At the DFT-r2SCAN level, an In atom (bonded to 5 O; 3.08 Å from the defect) at interstitial H (charge +1; as a hydroxyl; nearest metals Zn at 2.5 Å, Ga at 2.6 Å, In at 2.6 Å, Zn at 2.9 Å and In at 3.1 Å) in a-InGaZnO4 obtained at a quenching rate of 270 K ps⁻¹ (remark: not checked against measurements; a learned potential made the glass; without the cell's charged background, about 0.2 eV higher per unit of positive charge; with the core hole its sign may differ) shows a ΔE_B(In 1s, initial state) with respect to the pristine-film In average of 0.18 eV and an initial-state ΔBE(In 1s) vs. the same atom without the defect of -0.10 eV.

At the DFT-r2SCAN level, an In atom (bonded to 6 O; 3.21 Å from the defect) at an O vacancy (charge +2; the missing O was bonded to 1 In and 2 Ga; nearest metals Ga at 2.0 Å, Ga at 2.1 Å, In at 2.2 Å, Ga at 3.2 Å and In at 3.2 Å) in a-InGaO (In:Ga = 3:1) (remark: not checked against measurements; a learned potential made the glass; without the cell's charged background, about 0.2 eV higher per unit of positive charge; with the core hole its sign may differ) shows a ΔE_B(In 1s, initial state) with respect to the pristine-film In average of 0.46 eV and an initial-state ΔBE(In 1s) vs. the same atom without the defect of 0.20 eV.

According to DFT-r2SCAN, an In atom (bonded to 4 O; 1.82 Å from the defect) at an O vacancy holding one H (charge -1; as H on metal; the missing O was bonded to 3 In and 1 Ga; nearest metals Ga at 1.7 Å, In at 1.8 Å, In at 2.5 Å, Ga at 3.6 Å and Ga at 3.7 Å) in amorphous In-Ga oxide (In:Ga = 1:1) (remark: not checked against measurements; a learned potential made the glass; metals trap two of the electrons, and in HSE06 such forms are almost never as stable as charge +1; without the cell's charged background, about 0.2 eV higher per unit of positive charge; with the core hole its sign may differ) has a ΔE_B(In 1s, initial state) with respect to the pristine-film In average of -0.23 eV and an initial-state ΔBE(In 1s) vs. the same atom without the defect of -0.45 eV.

According to DFT-r2SCAN, an In atom (bonded to 6 O; 2.60 Å from the defect) at interstitial H (charge -1; as a hydroxyl; nearest metals Zn at 2.2 Å, In at 2.4 Å, In at 2.6 Å, In at 2.7 Å and Ga at 3.0 Å) in amorphous In-Ga-Zn-O (In:Ga:Zn = 3:1:2) (remark: not checked against measurements; a learned potential made the glass; metals trap two of the electrons, and in HSE06 such forms are almost never as stable as charge +1; without the cell's charged background, about 0.2 eV higher per unit of positive charge; with the core hole its sign may differ) has a ΔE_B(In 1s, initial state) with respect to the pristine-film In average of -0.32 eV and an initial-state ΔBE(In 1s) vs. the same atom without the defect of -0.26 eV.

At the DFT-r2SCAN level, an In atom (bonded to 5 O; 3.57 Å from the defect) at an O vacancy holding two H (charge +2; as one H on metal and a hydroxyl; the missing O was bonded to 2 In and 2 Ga; nearest metals Ga at 1.8 Å, Ga at 2.2 Å, In at 2.4 Å, In at 2.5 Å and Zn at 3.5 Å) in amorphous In-Ga-Zn-O (In:Ga:Zn = 4:2:3) (remark: not checked against measurements; a learned potential made the glass; without the cell's charged background, about 0.2 eV higher per unit of positive charge; with the core hole its sign may differ) shows a ΔE_B(In 1s, initial state) with respect to the pristine-film In average of -0.20 eV and an initial-state ΔBE(In 1s) vs. the same atom without the defect of -0.09 eV.

According to DFT-r2SCAN, an In atom (bonded to 5 O; to 6 O without the defect; 3.75 Å from the defect) at an O vacancy holding two H (charge 0; as two H on metals; the missing O was bonded to 3 In and 1 Ga; nearest metals Ga at 1.8 Å, In at 2.3 Å, In at 2.7 Å, In at 2.7 Å and In at 3.4 Å) in amorphous In-Ga-Zn oxide (In:Ga:Zn = 3:1:1) (remark: not checked against measurements; a learned potential made the glass; with the core hole its sign may differ) has a ΔE_B(In 1s, initial state) with respect to the pristine-film In average of -0.05 eV and an initial-state ΔBE(In 1s) vs. the same atom without the defect of -0.27 eV.

At the DFT-r2SCAN level, an In atom (bonded to 6 O; 3.38 Å from the defect) at an O vacancy (charge +2; the missing O was bonded to 2 In and 1 Zn; nearest metals In at 2.1 Å, Zn at 2.2 Å, In at 2.6 Å, In at 3.3 Å and In at 3.4 Å) in amorphous In-Ga-Zn-O (In:Ga:Zn = 10:1:1) (remark: not checked against measurements; a learned potential made the glass; without the cell's charged background, about 0.2 eV higher per unit of positive charge; with the core hole its sign may differ) shows a ΔE_B(In 1s, initial state) with respect to the pristine-film In average of 0.10 eV and an initial-state ΔBE(In 1s) vs. the same atom without the defect of -0.14 eV.

At the DFT-r2SCAN level, an In atom (bonded to 5 O and 1 H; to 6 O without the defect; 2.16 Å from the defect) at an O vacancy holding one H (charge +1; as H on metal; the missing O was bonded to 2 In and 2 Zn; nearest metals Zn at 1.9 Å, In at 2.1 Å, In at 2.3 Å, Zn at 2.9 Å and Zn at 3.5 Å) in a-InZnO (In:Zn = 1:2) (remark: not checked against measurements; a learned potential made the glass; without the cell's charged background, about 0.2 eV higher per unit of positive charge; with the core hole its sign may differ) shows a ΔE_B(In 1s, initial state) with respect to the pristine-film In average of 0.36 eV and an initial-state ΔBE(In 1s) vs. the same atom without the defect of 0.49 eV.

According to DFT-r2SCAN, an In atom (neighbours O at 2.08, 2.11, 2.14, 2.16 and 2.24 Å; nearest metal In at 3.27 Å; 2.74 Å from the defect) at interstitial H (charge +1; as a hydroxyl; nearest metals In at 2.7 Å, In at 2.7 Å, In at 2.7 Å, In at 2.8 Å and In at 2.9 Å) in amorphous In2O3 (a-In2O3) (remark: not checked against measurements; a learned potential made the glass; without the cell's charged background, about 0.2 eV higher per unit of positive charge; with the core hole its sign may differ) has a ΔE_B(In 1s, initial state) with respect to the pristine-film In average of 0.34 eV and an initial-state ΔBE(In 1s) vs. the same atom without the defect of 0.38 eV.

According to DFT-r2SCAN, an In atom (bonded to 5 O and 1 H; to 5 O without the defect; 1.96 Å from the defect) at interstitial H (charge -1; as H on metal; nearest metals Zn at 1.7 Å, In at 2.0 Å, In at 2.8 Å, In at 3.0 Å and Zn at 3.1 Å) in amorphous In-Ga-Zn-O (In:Ga:Zn = 5:1:6) (remark: not checked against measurements; a learned potential made the glass; usually not the lowest form at this charge; without the cell's charged background, about 0.2 eV higher per unit of positive charge; with the core hole its sign may differ) has a ΔE_B(In 1s, initial state) with respect to the pristine-film In average of 0.11 eV and an initial-state ΔBE(In 1s) vs. the same atom without the defect of -0.04 eV.